Q: What does r²SCAN give for Gd3AsS2 (space group P-3m1)?
A: The mean atomic volume is 23.1 Å^3/atom.

Q: What does r²SCAN give for the (001) surface of Ta4NiAl (space group P4/mcc) (no spin)?
A: The E_surf is 2.86 J m⁻².

Q: What does r²SCAN give for tetragonal PbSn3 (space group P-4m2)?
A: The E_f is 0.07 eV per atom.

Q: What does r²SCAN give for Zr3Mn4Ge4 (space group Immm)?
A: The site magnetic moment (max.) is 3.29 μB, the net magnetization is 0.00 T, the absolute spin polarisation at the Fermi level is 0.00 % and the min(E_non-FM) − EFM is -79 meV per magnetic atom.

Task: estimate the HSE06, as a correction to r²SCAN+rVV10 result for the (0001) surface of HgIn2Se2 (space group R-3m).
Answer: ionization potential from the HSE06 hybrid functional 5.57 eV and HSE06 electron affinity of the most stable surface 4.53 eV

Task: estimate the r²SCAN result for trigonal Rb2PtC2 (space group P-3m1).
Answer: shear elastic modulus 18 GPa and Young's modulus E 46 GPa

Q: What does r²SCAN+rVV10 give for the (110) tetragonal MgCdSi2As4 surface (space group I-4)?
A: The E_surf is 0.81 J m⁻².

Task: estimate the r²SCAN result for zirconium tin carbide MAX phase (space group P6_3/mmc).
Answer: E_f -0.88 eV per atom

Q: What does r²SCAN+U give for tetragonal GaV2O4 (space group I4_1/amd)?
A: The mean atomic volume is 10.5 Å^3/atom.

Q: What does r²SCAN+rVV10 give for tetragonal SmCo4Sn6 (space group I-42m)?
A: The mean atomic volume is 18.7 Å^3/atom.

Q: What does the study of a defect (r²SCAN, against HSE06's band edges) give for substitutional gallium on the tin site in hexagonal Sn5W8O22 (space group P6_3/m)?
A: The energy of formation of the defect with the Fermi energy at the gap centre, in the growth limit that favours it is 1.40 eV.

Q: What does r²SCAN, against HSE06's band edges give for manganese in an interstitial position in rutile stannic oxide?
A: The deepest defect level measured from the nearest band edge is 0.96 eV.

Task: estimate the r²SCAN+rVV10 result for a (010) slab of orthorhombic calcium metaniobate (CaNb2O6) (space group Pbcn).
Answer: E_surf 1.11 J m⁻²

Q: What does r²SCAN give for Ta2P4O15 (space group P21)?
A: The hole polaron level above the VBM is 2.84 eV and the STH binding energy is 1.265 eV.

Task: estimate the r²SCAN+rVV10 result for the (210) TiNiSi-type LaPdSn surface.
Answer: E_vac − EF 3.34 eV

Task: estimate the r²SCAN result for the (010) monoclinic Hg2CdS3 surface (space group Cc).
Answer: molecular H2 adsorption energy (DFT, r2SCAN) -0.06 eV

Q: What does r²SCAN give for triclinic Ti7VO8(SO4)8 (space group P1) (remark: the magnetic order is undecided)?
A: The site magnetic moment (max.) is 0.69 μB, the net magnetization is 0.02 T and the min(E_non-FM) − EFM is 0.0 meV per magnetic atom.

Q: What does r²SCAN+U give for triclinic Ca3MgFe2(CO3)6 (space group P-1)?
A: The bulk modulus B0 is 100 GPa.

Q: What does r²SCAN give for tetragonal Sc2MgGe2 (space group P4/mbm)?
A: The net spin moment is 0.00 μB per atom.

Q: What does r²SCAN give for the (201) tetragonal Zr2MoSi2 surface (space group P4/mbm)?
A: The E_vac − EF is 4.26 eV.

Task: estimate the HSE06+D3 result for monoclinic TiSe15O32 (space group Cm).
Answer: net spin moment 0.00 μB per atom

Task: estimate the r²SCAN result for hexagonal BaPdBi (space group P-6m2).
Answer: shear elastic modulus 17 GPa and Young's modulus E 45 GPa

Q: What does PBE0 give for trigonal Ba2CaO3 (space group P-3m1)?
A: The E_f is -2.65 eV per atom.

Q: What does r²SCAN give for tetragonal TmAu4 (space group I4/m)?
A: The E_f is -0.66 eV per atom.

Q: What does the study of a defect (r²SCAN+rVV10, against HSE06's band edges) give for interstitial P in CdIn4As4S (space group R3m)?
A: The energy of formation of the defect with the Fermi energy at the gap centre, in the growth limit that favours it is 2.24 eV and the midgap interstitial formation energy E_form relative to the elemental phase is 2.24 eV.

Q: What does r²SCAN give for hexagonal PbY3N2 (space group P6_3/mmc)?
A: The net spin moment is 0.00 μB per atom.

Q: What does r²SCAN give for the (120) orthorhombic ScSbO3 surface (space group Pmmn) (remark: perhaps lowered by a distortion)?
A: The E_surf is 0.17 J m⁻².

Task: estimate the r²SCAN result for tetragonal Ta54P (space group P4/mmm) (spin polarization neglected).
Answer: E_f 0.00 eV per atom

Task: estimate the r²SCAN+rVV10 result for cubic Y3InN (space group Pm-3m).
Answer: net spin moment 0.00 μB per atom

Q: What does r²SCAN+U give for Rb16NiFe15F48 (space group Fmmm)?
A: The mean atomic volume is 14.5 Å^3/atom.

Task: estimate the r²SCAN result for the (100) half-Heusler TiPtGe surface.
Answer: molecular CH4 adsorption energy (DFT, r2SCAN) -0.15 eV

Q: What does r²SCAN+rVV10 give for triclinic CsSb2S4 (space group P-1)?
A: The E_f is -0.65 eV per atom.